{"formula": "tetragonal Mg7Sn", "sg": "I4/mmm", "case": "(100) surface, film 11.2 angstroms in thickness", "xc": "BEEF-vdW", "work function φ [eV]": 3.95}